Zr3TiSe2Te6 [P2/m], two-dimensional structure, 2-layer / MVS / average DOS within approximately ±0.2 eV of the Fermi level: 0.200 states/eV per atom
Y-Rh-Au compound YRhAu2 [I4/mmm], (100) face, 4.0 Å thick / HSE06 (remark: doubtful) / average DOS within approximately ±0.2 eV of the Fermi level: 0.367 states/eV per atom
calcium rhodium gallium germanide (CaRh2GaGe) [P4/nmm], (100) face, 6.2 Å thick / r²SCAN / average DOS within approximately ±0.2 eV of the Fermi level: 0.411 states/eV per atom
Ta-W-Mo compound TaW2Mo2 [R-3m], (0001) face, 13.7 Å thick / r²SCAN / average DOS within approximately ±0.2 eV of the Fermi level: 0.707 states/eV per atom
Mg-Ir-Zn compound MgIrZn [I4mm] / HSE06 / average DOS within approximately ±0.2 eV of the Fermi level: 0.205 states/eV per atom / mean carrier speed at the Fermi energy: 9.363 10⁵ m/s
Ni-Al compound NiAl2 [I4/mmm], (100) face, 8.0 Å thick / LDA / average DOS within approximately ±0.2 eV of the Fermi level: 0.611 states/eV per atom
La-Pt compound LaPt [Fm-3m], (110) face, 8.4 Å thick / PBEsol / average DOS within approximately ±0.2 eV of the Fermi level: 0.637 states/eV per atom
V-Co compound V7Co6, film with its surfaces parallel to the (10-11) planes, thickness ≈ 8 Å / PBEsol (remark: doubtful: the cells may be in different spin or electronic states, so their differences needn't come from the stated change) / average DOS within approximately ±0.2 eV of the Fermi level: 1.509 states/eV per atom